Calculated properties

A surface Al atom (bonded to 6 Ru and 3 Al, and to In of the adsorbate; level with the adsorbate-free surface's top heavy atom; one of 2 alike) beside reacted InMe3 (split into CH3In (on Al and Ru) and 2 × CH3 (on Al and Ru)) on RuAl(110) (clean surface) (coverage 1.00 per nm²) was studied in r2SCAN+rVV10 (remark: other products may be lower), where its smallest bond length d(Al–Ru) equals 2.52 angstrom, its maximum bond distance r_max(Al–Ru) equals 2.61 angstrom, its lower end of the Al–Al bond-length range equals 2.89 angstrom, its largest bond length d(Al–Al) equals 2.98 angstrom and its Al–In(ads) bond length equals 3.02 angstrom.